crystal; symmetry; method; remark; result
(131)-oriented Sc6As5S surface; C2/m; r2SCAN; -; surface energy σ 0.7 J m⁻²
(001)-oriented AlGe surface; P-1; r2SCAN; -; surface energy σ 0.4 J m⁻²
MgZr2Ir2; I4/mmm; r2SCAN; -; magnetization M 0.0 μ_B/atom
HgGa2SnAs4; I-42m; HSE06+D3; -; ΔHf -0.2 eV/atom
SrBi2O6; P-31m; PBEsol; -; computed minimum direct energy gap 1.60 eV
(010)-oriented Sn2AgAs3 surface; Cc; r2SCAN; on (010), next to As and Sn; "r2SCAN activation energy for H2 dissociation from the gas phase 0.79 eV; r2SCAN saddle-point energy for H2 dissociation 0.79 eV; final-state energy for H2 dissociation onto adjacent sites (r2SCAN) -0.54 eV"
ordered GeTe0.8Se0.2; I4/mmm; HSE06+D3; -; computed E_gap 0.2 eV
PtBi17Y6O36; P1; HSE06; -; computed minimum direct energy gap 1.74 eV